With LDA, we obtain for the hexagonal CoCuRu2(11-20) surface (space group P-6m2, no. 187) (5.2 Å film) (remark: doubtful: it includes the strain energy of another functional's geometry) a surface energy γ of 3.40 J/m². With HSE06, we obtain for the tetragonal Ga6La(101) surface (space group P4/nbm, no. 125) (4.7 Å film) (remark: doubtful: it includes the strain energy of another functional's geometry) a surface energy γ of 0.83 J/m². With r²SCAN, we obtain for the rhombohedral Rh4ScZnZr2(11-20) surface (space group R-3m, no. 166) (4.5 Å film) an average nearest-neighbor distance ⟨dNN⟩ of 2.585 Å, a slab thickness d between the centres of the outermost atoms of 2.530 Å and a shortest interatomic distance of 2.509 Å. With r²SCAN, we obtain for Hf_Ti in tetragonal GeTiZr (space group I4/mmm, no. 139) (1 in 10) an energy of substitution of 0.34 eV. Calculations on rhombohedral AcNaTe2 (space group R-3m, no. 166) with PBEsol yield a calculated Eg (direct) of 2.132 eV. Calculations on a (110)-oriented film of CuTi4Zn (about 10 Å thick, with Ni for the outermost Cu) with HSE06 yield a density of electronic states g(E) within roughly 0.2 eV on either side of the Fermi level of 0.400 states/eV per atom, a degree of spin polarisation around EF of -6.80 % and a largest local magnetic moment (spin contribution) of 1.284 μB. Calculations on V_In^× (site 2 of 2) in trigonal AlCu4In3O8 (space group P-3m1, no. 164) (48-atom cell, from the pure elements) with PBEsol yield an E_f of 5.91 eV. Calculations on the orthorhombic AlNi3(001) surface (space group Pmmn, no. 59) (12.8 Å film) with r²SCAN yield a work function Φ of 4.86 eV. Calculations on a freestanding sheet of rhombohedral O11Ta2W2 (space group R-3m, no. 166) (1 layer) with HSE06+D3(BJ) yield a calculated band-gap energy of 4.41 eV. Calculations on tetragonal AgCoTi4 (space group P4/mmm, no. 123) with PBEsol yield a density of electronic states g(E) within roughly 0.4 eV on either side of the Fermi level of 0.761 states/eV per atom, a degree of spin polarisation around EF of 0.84 % and a largest local magnetic moment (spin contribution) of 0.460 μB. With PET-OMAD-S (machine-learned potential), we obtain for Sc2Cu3AgAl6 (space group P-6m2) a ΔHf of -0.32 eV/atom. With mTASK, we obtain for a freestanding sheet of monoclinic S2Sb4SeTe3 (space group Cm, no. 8) (1 layer) an average electron effective mass of 0.32 m₀. With HSE06, we obtain for Co_Zn in cubic SZn (25% Co) a lattice parameter a of 5.415 Å, an average distance from the impurity site to the 4 nearest atoms of 2.333 Å and a volume change per atom of -0.565 %. Calculations on the hexagonal BiC2GaSc4(11-20) surface (space group P-6m2, no. 187) (5.0 Å film) with r2SCAN+D3(BJ) yield a work function Φ of 3.51 eV. With r2SCAN+rVV10, we obtain for trigonal CHf6N (space group P-31c, no. 163) a density of electronic states g(E) within roughly 0.4 eV on either side of the Fermi level of 0.662 states/eV per atom. With PBEsol, we obtain for the rhombohedral Ni7W6(10-11) surface (space group R-3m, no. 166) (4.0 Å film) a density of electronic states g(E) within roughly 0.2 eV on either side of the Fermi level of 1.166 states/eV per atom.